- Ag<sub>3</sub>Pt intermetallic in Pm-3m, cubic, (111) surface plane, 6.9 Å film: DFT-PBE (remark: doubtful) electronic density of states near the Fermi level (within about 0.2 eV) 0.193 states/eV per atom
- Hf<sub>3</sub>S<sub>5</sub>Se in Cm, monoclinic: PBE+D3(BJ) (remark: doubtful) average electron effective mass 0.54 m_e
- HfZrCN in R3m, rhombohedral, sodium replacing hafnium, 1 in 7: r2SCAN+SOC (remark: doubtful: it includes the strain energy of another functional's geometry) substitutional energy 3.79 eV
- GaAl<sub>2</sub>As<sub>3</sub> (gallium aluminum arsenide) in Imm2, orthorhombic, neutral arsenic-site vacancy (next to 3 Al and 1 Ga), 30-atom cell, from the pure elements: PET-MAD-S 1.6 (machine-learned potential) ΔE<sub>f</sub> 4.03 eV
- Hf<sub>2</sub>SSe<sub>2</sub>Te in P3m1, trigonal, neutral tellurium-site vacancy, under +1.2% of biaxial strain in the (0001) plane (on the ordered crystal's own axes), 24-atom cell, from the pure elements: PBE+D3(BJ) ΔE<sub>f</sub> 3.13 eV
- NbSeTe in P6<sub>3</sub>mc, hexagonal, ultrathin sheet, 5 layers: PBE+D3(BJ) electronic density of states near the Fermi level (within about 0.2 eV) 1.011 states/eV per atom
- zinc-blende HfC: HSE06@PBE (remark: doubtful: the step to a band edge, which was taken from another method's bands, may not hold here) calculated direct gap E<sub>g</sub>,dir 0.917 eV
- Si<sub>3</sub>GeO<sub>8</sub> in Cmmm, orthorhombic, neutral oxygen-site vacancy (site 2 of 3), 24-atom cell, from the pure elements: DFT (r2SCAN) ΔE<sub>f</sub> 5.27 eV
- rutile VO2 in P42/mnm, (001) surface, 4.2 Å film: DFT-PBEsol vacuum work function 4.78 eV [expt.: VO2 (P21/c): work function = 4.81 eV]
- Sn<sub>3</sub>GeO<sub>8</sub> in P2/m, monoclinic, neutral oxygen-site vacancy (site 1 of 4), 24-atom cell, from the pure elements: DFT-PBE ΔE<sub>f</sub> 3.85 eV
- B<sub>3</sub>As<sub>2</sub>Sb in Imm2, orthorhombic, (100) surface plane, 5.2 Å film: DFT (LDA) mean nearest-neighbor separation 2.060 Å, slab thickness between the outermost nuclei 3.966 Å, shortest interatomic distance 2.011 Å
- δ-MoN in P6<sub>3</sub>mc, hexagonal, niobium replacing molybdenum (site 1 of 2), 1 in 16: PET-OMat-S (machine-learned potential) substitutional energy -0.91 eV